DFT results

compound	space group	functional	remark	ΔEf [eV/atom]
trigonal Pb5ZnS6	#164	DFT-PBEsol	-	-0.5
tetragonal MoCuAl4	#123	DFT-HSE06	doubtful: it includes the strain energy of another functional's geometry	0.1
orthorhombic Ba3MgO4	#65	DFT-r2SCAN	-	-2.5
IrAsTe	P213	WC	doubtful: it includes the strain energy of another functional's geometry	-0.4
trigonal In2AlSb3	#156	SG4	-	0.0
rhombohedral ordered GaAs0.75Sb0.25	#160	MACE-MPA-0 (machine-learned potential)	-	-0.3
triclinic RbAuS2O8	#2	DFT-HSE06	-	-1.3
trigonal BAl5N4P2	#156	DFT-HSE06	doubtful: it includes the strain energy of another functional's geometry	-1.0